{"formula": "NiPSe2S", "case": "2D sheet", "xc": "optB86b-vdW", "remark": "not the ground state; doubtful: it includes the strain energy of another functional's geometry", "energy of mixing from NiPS3 and NiPSe3 as such sheets [meV/atom]": 5.773}
{"formula": "Te", "sg": "Pm-3m", "case": "(111) surface, 7.3 Å film", "expt.": "Te (A8, P3121): work function = 4.76 eV (photoelectric)", "xc": "DFT (LDA)", "work function [eV]": 4.9}